## the gas-phase reaction NbF5 + H2O → NbF4(OH) + HF
ωB97M(2)//PBE0-D3(BJ) results
remark: not checked against measurements
ΔH_298K for the reaction: 25.6 kJ/mol

## bimolecular gas-phase addition step CH₃OH + MoO₂Cl₂ → MoO(CH₃O)(OH)Cl₂
ωB97M-V//ωB97X-D3(BJ) results
remark: not checked against measurements
298 K reaction enthalpy: -25.7 kJ/mol
Gibbs free energy of the products relative to the reactants at 100 °C and 1 bar: 35.6 kJ/mol
Gibbs free energy of the products relative to the reactants at 200 °C and 1 bar: 52.4 kJ/mol
Gibbs free energy of the products relative to the reactants at 300 °C and 1 bar: 68.9 kJ/mol
Gibbs free energy of the products relative to the reactants at 400 °C and 1 bar: 85.3 kJ/mol

## the gas-phase reaction RuBr3 + NH3 → RuBr2(NH2) + HBr
r2SCAN-D4//PBE0-D3(BJ) results
remark: not checked against measurements; a ground state's spin is unsure
ΔH_298K for the reaction: 70.3 kJ/mol

## reaction of MoBr₄ with HI to form MoBr₃I and HBr in the gas phase
PBE0-D3(BJ)//ωB97X-D3(BJ) results
remark: the same calculation in ωB97M-V missed its lab check on transition metals' reaction enthalpies
298 K reaction enthalpy: -2.4 kJ/mol

## gas-phase reaction Si(CH3)3(OCH3) + Si(O)(OSiH3)3 → Si(CH2)(CH3)2(OCH3) + Si(OH)(OSiH3)3, second reactant: a molecular model of a non-bridging oxygen, which is an Si-O radical; surface modeled: silica
r2SCAN-D4//ωB97X-D3(BJ) results
remark: not checked against measurements
298 K reaction enthalpy: -85.4 kJ/mol

## gas-phase ligand exchange Pt(MeCp)(CH3)3 + Al(CH3)2Cl → Pt(MeCp)(CH3)2Cl + Al(CH3)3
PW6B95-D3(BJ)//ωB97X-D3(BJ) results
remark: not checked against measurements
298 K reaction enthalpy: 96.5 kJ/mol

## the gas-phase reaction AsH2(CF3) → AsH + CHF3
r2SCAN-D4//PBE0-D3(BJ) results
remark: not checked against measurements
ΔH_298K for the reaction: 117.4 kJ/mol

## the gas-phase reaction CF3C(O)CCOH → CF3C(O)CCO + H
PBE0-D3(BJ) results
remark: not checked against measurements
ΔH_298K of reaction: 273.7 kJ/mol
ΔS_rxn (298 K, 1 bar): 127 J/(mol K)

## the gas-phase reaction MoOCl4 + Si(NH2)(OSiH3)3 → Mo(OSi(OSiH3)3)(NH2)Cl4, second reactant: a molecular model of an amino group on oxide; surface modeled: silicon oxynitride
PW6B95-D3(BJ)//ωB97X-D3(BJ) results
remark: not checked against measurements
298 K reaction enthalpy: -25.7 kJ/mol

## gas-phase reaction CH3NNH → CH3 + NHN
rev-vdW-DF2//PBE0-D3(BJ) results
ΔH_298K of reaction: 217.2 kJ/mol

## gas-phase reaction SiH3Me + H2O → SiH2Me(OH) + H2
CCSD(T)//PBE0-D3(BJ) results
ΔH_298K for the reaction: -80.3 kJ/mol

## gas-phase reaction BHCl2 → BHCl + Cl
rev-vdW-DF2//PBE0-D3(BJ) results
remark: not checked against measurements
ΔH_298K of reaction: 504.2 kJ/mol

## gas-phase reaction SiEt4 + NH3 → SiEt3(NH2) + C2H6
ωB97M-V//PBE0-D3(BJ) results
ΔH_298K for the reaction: -58.1 kJ/mol
reaction Gibbs free energy at 298 K and 1 bar: -65 kJ/mol
reaction Gibbs free energy at 500 K and 1 bar: -71 kJ/mol
reaction Gibbs free energy at 700 K and 1 bar: -77 kJ/mol

## gas-phase reaction Al(acac)(CH3)2 → Al(acac)(CH3) + CH3, acac: acetylacetonate
PBE0-D3(BJ) results
remark: not checked against measurements
ΔH_298K of reaction: 320.4 kJ/mol
ΔS_rxn (298 K, 1 bar): 156 J/(mol K)

## gas-phase reaction Hdmap → CH3N(CH3)CH2CHCH2 + H2O, Hdmap: 1-dimethylamino-2-propanol
ωB97M-V//PBE0-D3(BJ) results
remark: not checked against measurements
ΔH_298K of reaction: 67.7 kJ/mol

## the gas-phase reaction Al(EtCp)(CH3)2 → Al(cyclo[C(CH2)CHCHCHCH])(CH3)2 + CH3
optB88-vdW//PBE0-D3(BJ) results
remark: not checked against measurements
ΔH_298K of reaction: 281.6 kJ/mol

## gas-phase reaction Mg(thd)2 + NH3 → Mg(NH2)(thd) + Hthd, thd: 2,2,6,6-tetramethyl-3,5-heptanedionato
ωB97M(2)//PBE0-D3(BJ) results
remark: not checked against measurements
ΔH_298K for the reaction: 195.7 kJ/mol

## gas-phase reaction HfCp2Cl2 + NH3 → HfCpCl2(NH2) + CpH
ωB97M-V//PBE0-D3(BJ) results
remark: not checked against measurements
ΔH_298K for the reaction: 69.5 kJ/mol
reaction Gibbs free energy at 298 K and 1 bar: 57 kJ/mol
reaction Gibbs free energy at 500 K and 1 bar: 48 kJ/mol
reaction Gibbs free energy at 700 K and 1 bar: 39 kJ/mol

## gas-phase reaction MoHCp(CO)3 → MoHCp(CO)2 + CO
RPBE//PBE0-D3(BJ) results
remark: the same calculation in ωB97M-V missed its lab check; a ground state's spin is unsure
ΔH_298K of reaction: 198.6 kJ/mol

## gas-phase reaction GeCl3(OEt) → GeHCl3 + MeCHO
ωB97M(2)//PBE0-D3(BJ) results
remark: not checked against measurements
ΔH_298K for the reaction: 102.9 kJ/mol

## reaction of MoOCl₃ with CH₃OH to form MoO(CH₃O)Cl₂ and HCl in the gas phase
PBE0-D3(BJ)//ωB97X-D3(BJ) results
remark: the same calculation in ωB97M-V missed its lab check on transition metals' reaction enthalpies
298 K reaction enthalpy: 1.0 kJ/mol

## the gas-phase reaction MoOF3 + SiH4 → Mo(O)HF2 + SiH3F
ωB97M-V//PBE0-D3(BJ) results
remark: not checked against measurements
ΔH_298K for the reaction: -44.7 kJ/mol
reaction Gibbs free energy at 298 K and 1 bar: -46 kJ/mol
reaction Gibbs free energy at 500 K and 1 bar: -48 kJ/mol
reaction Gibbs free energy at 700 K and 1 bar: -51 kJ/mol

## gas-phase reaction Ir(EtCp)(chd) → Ir(cyclo[C(CH2)CHCHCHCH])(chd) + CH3, chd: 1,3-cyclohexadiene
optB88-vdW//PBE0-D3(BJ) results
remark: not checked against measurements
ΔH_298K of reaction: 310.6 kJ/mol

## gas-phase reaction AsH2Et → AsH3 + C2H4
ωB97M-V//PBE0-D3(BJ) results
remark: not checked against measurements
ΔH_298K for the reaction: 97.7 kJ/mol
reaction Gibbs free energy at 298 K and 1 bar: 56 kJ/mol
reaction Gibbs free energy at 500 K and 1 bar: 28 kJ/mol
reaction Gibbs free energy at 700 K and 1 bar: 0.0 kJ/mol

## gas-phase reaction Zn(C2H5)(acac) → Zn(C2H5) + acac, acac: acetylacetonate
optB88-vdW//PBE0-D3(BJ) results
remark: not checked against measurements
ΔH_298K of reaction: 373.1 kJ/mol

## gas-phase reaction SiH(NMe2)3 → SiH2(NMe2)2 + MeN=CH2
r2SCAN-D4//PBE0-D3(BJ) results
remark: not checked against measurements
ΔH_298K for the reaction: 165.6 kJ/mol

## gas-phase reaction Ti(tBu)(OMe)3 → TiH(OMe)3 + Me2C=CH2
r2SCAN-D4//PBE0-D3(BJ) results
remark: not checked against measurements
ΔH_298K for the reaction: 111.8 kJ/mol

## gas-phase reaction Sn(iPr)Cl3 → SnHCl3 + propene
ωB97M(2)//PBE0-D3(BJ) results
remark: not checked against measurements
ΔH_298K for the reaction: 126.2 kJ/mol

## gas-phase ligand exchange between VOCl₃ and Al(CH₃)₃ to form VO(CH₃)Cl₂ and Al(CH₃)₂Cl
PW6B95-D3(BJ)//ωB97X-D3(BJ) results
remark: not checked against measurements
298 K reaction enthalpy: -52.2 kJ/mol

## the gas-phase reaction SiHBr3 → SiBr3 + H
ωB97M-V//PBE0-D3(BJ) results
remark: not checked against measurements
ΔH_298K of reaction: 371.3 kJ/mol

## gas-phase reaction Be(OEt)2 → BeH(OEt) + MeCHO
ωB97M-V//PBE0-D3(BJ) results
remark: not checked against measurements
ΔH_298K for the reaction: 194.7 kJ/mol
reaction Gibbs free energy at 298 K and 1 bar: 146 kJ/mol
reaction Gibbs free energy at 500 K and 1 bar: 110 kJ/mol
reaction Gibbs free energy at 700 K and 1 bar: 74 kJ/mol

## gas-phase reaction WCl6 + H2 → WHCl5 + HCl
ωB97M-V//PBE0-D3(BJ) results
remark: not checked against measurements
ΔH_298K for the reaction: 54.2 kJ/mol
reaction Gibbs free energy at 298 K and 1 bar: 37 kJ/mol
reaction Gibbs free energy at 500 K and 1 bar: 25 kJ/mol
reaction Gibbs free energy at 700 K and 1 bar: 15 kJ/mol